We ran DFT (PBEsol) on CsI (Fm-3m) and found that its theoretical band-gap energy is 3.9 eV. In the lab, CsI (Pm-3m) shows a band gap of 6.2 eV. When B2 TiRu (Pm-3m) (+0.5% biaxial strain in the (001) plane) is calculated with PBE+rVV10L, the density of states within about 0.2 eV of the Fermi energy is 0.271 states/eV per atom, the ⟨vF⟩ is 6.355 10⁵ m/s, the intraband plasma frequency ωp (isotropic average) is 4.740 eV, the Drude plasma frequency for light polarized in the basal plane is 4.748 eV, the Drude plasma energy ħω_p along the c axis is 4.723 eV and the direction-averaged ρλ is 15.42 10⁻¹⁶ Ω m².